DFT results

Within r²SCAN+rVV10, a shorted capacitor of tetragonal (P4mm) KNbO3 (001) between Ru-ended RuAl(001) electrodes (17 cation planes thick, ending in NbO2, CsCl-type RuAl strained to fit the film, abrupt single-domain model, at the interface that the polarization points toward) (remark: not checked against measurements; the electrode is strained by up to 5.8%) is found to have an O(film)–Ru(electrode) contacts per unit interface area of 12.7 per nm², a d_min(O_film–Ru_electrode) of 2.08 Å, a mean interfacial bond length between film O and electrode Ru of 2.08 Å, a Nb(film)–Ru(electrode) contacts per unit interface area of 25.4 per nm², a d_min(Nb_film–Ru_electrode) of 2.78 Å and a mean interfacial bond length between film Nb and electrode Ru of 2.78 Å.

Within r²SCAN+rVV10, tetragonal (P4mm) BaTiO3(001) sandwiched between RuO2-terminated SrRuO3(001) electrodes under short-circuit conditions (17 cation planes thick, ending in BaO, at -2% biaxial strain, cubic perovskite SrRuO3 strained to fit the film, abrupt single-domain model, at the interface that the polarization points toward) (remark: not checked against measurements) is found to have an O(film)–Ru(electrode) contacts per unit interface area of 6.6 per nm², a d_min(O_film–Ru_electrode) of 2.12 Å, a mean interfacial bond length between film O and electrode Ru of 2.12 Å, a Ba(film)–O(electrode) contacts per unit interface area of 26.5 per nm², a d_min(Ba_film–O_electrode) of 2.77 Å and a mean interfacial bond length between film Ba and electrode O of 2.77 Å.

Within r²SCAN+rVV10, a zero-bias MIM junction of FE Hf0.5Zr0.5O2(111) (Pca2_1) with Ru(0001) on both sides (6 cation planes thick, ordered alloy, hcp Ru strained to fit the film, abrupt single-domain model, polarization counted from cubic fluorite, with La in place of all the outermost cations and 1/2 O removed for each outermost cation at its top interface, polarized away from the top interface, at the interface that the polarization points away from) (remark: not checked against measurements; the film reconstructed here) is found to have an O(film)–Ru(electrode) contacts per unit interface area of 13.3 per nm², a d_min(O_film–Ru_electrode) of 2.12 Å, a mean interfacial bond length between film O and electrode Ru of 2.20 Å, a La(film)–Ru(electrode) contacts per unit interface area of 37.6 per nm², a d_min(La_film–Ru_electrode) of 3.19 Å and a mean interfacial bond length between film La and electrode Ru of 3.68 Å.

the short-circuited RuO2(100)/Pca2_1-ZrO2(001)/RuO2(100) heterostructure with each electrode terminated by its O plane (8 cation planes thick, rutile RuO2 strained to fit the film, abrupt single-domain model, polarization counted from cubic fluorite, polarity named as it started, at the interface that the polarization points away from) was studied in r²SCAN+rVV10 (remark: not checked against measurements; the film's middle turned into the tetragonal phase; an electrode reconstructed; the film reconstructed here), where its O(film)–Ru(electrode) contacts per unit interface area equals 7.5 per nm², its d_min(O_film–Ru_electrode) equals 1.93 Å, its mean interfacial bond length between film O and electrode Ru equals 1.98 Å, its Zr(film)–O(electrode) contacts per unit interface area equals 8.8 per nm², its d_min(Zr_film–O_electrode) equals 2.08 Å and its mean interfacial bond length between film Zr and electrode O equals 2.19 Å.

a shorted capacitor of polar (Pca21) ZrO2 (111) between Ru(0001) electrodes (4 cation planes thick, hcp Ru strained to fit the film, abrupt single-domain model, polarization counted from cubic fluorite, at the interface that the polarization points away from) was studied in r²SCAN+rVV10 (remark: not checked against measurements), where its O(film)–Ru(electrode) contacts per unit interface area equals 10.9 per nm², its d_min(O_film–Ru_electrode) equals 1.97 Å, its mean interfacial bond length between film O and electrode Ru equals 2.17 Å, its Zr(film)–Ru(electrode) contacts per unit interface area equals 32.8 per nm², its d_min(Zr_film–Ru_electrode) equals 2.97 Å and its mean interfacial bond length between film Zr and electrode Ru equals 3.45 Å.